When ZrTi6N7 (I4/mmm, tetragonal) is calculated with DFT-PBEsol, the density of states within about 0.4 eV of the Fermi level is 0.408 states/eV per atom.
When Ir_Ru in TiRuNiAl (Pmmm, orthorhombic) (1 in 8) is calculated with DFT-PBEsol, the density of states within about 0.4 eV of the Fermi level is 0.698 states/eV per atom.
We ran HSE12 on In substituting for Zn (site 1 of 2) in Au8AgZn5 (I-4) (1 in 10) and found that its density of states within about 0.4 eV of the Fermi level is 0.224 states/eV per atom.
We ran HISS on Ca_In in B2 PdIn (1 in 16) and found that its density of states within about 0.4 eV of the Fermi level is 0.269 states/eV per atom.
When V_Ni^0 in Fe6NiGaN2 (Fm-3m, cubic) (40-atom cell) is calculated with DFT (r2SCAN), the density of states within about 0.4 eV of the Fermi level is 0.731 states/eV per atom, the spin polarisation near the Fermi level is -69.02 %, the net spin moment of the cell is 61.53 μB and the largest spin moment on one atom is 2.516 μB.
We ran HSE12s on a neutral Ca vacancy (20-fold site) in Ca3Ag2Zn7 (C2/m) (36-atom cell) and found that its density of states within about 0.4 eV of the Fermi level is 0.387 states/eV per atom.
We ran HSE06+D3(BJ) on a neutral S vacancy (site 6 of 6) in TaMoS3Te (Pm) (24-atom cell) and found that its density of states within about 0.4 eV of the Fermi level is 0.236 states/eV per atom.
We ran DFT (r2SCAN) on Ir substituting for Co in VCoPtPd (I-4m2) (1 in 8) (remark: doubtful) and found that its density of states within about 0.4 eV of the Fermi level is 0.690 states/eV per atom, its spin polarisation near the Fermi level is -52.53 %, its net spin moment of the cell is 1.812 μB and its largest spin moment on one atom is 1.935 μB.
When a neutral Fe vacancy in Zr2FeSi2 (C2/m) (30-atom cell) is calculated with DFT (r2SCAN), the density of states within about 0.4 eV of the Fermi level is 0.572 states/eV per atom.
When LaSc5Rh4 (P4/mmm, tetragonal) is calculated with MS-B86bl, the density of states within about 0.4 eV of the Fermi level is 0.616 states/eV per atom.
When AuSn3 (C2, monoclinic) is calculated with GAM, the density of states within about 0.4 eV of the Fermi level is 0.444 states/eV per atom.
We ran TM on TiCo4Al3 (I4/mmm, tetragonal) and found that its density of states within about 0.4 eV of the Fermi level is 0.449 states/eV per atom, its spin polarisation near the Fermi level is 57.44 % and its largest spin moment on one atom is 0.406 μB.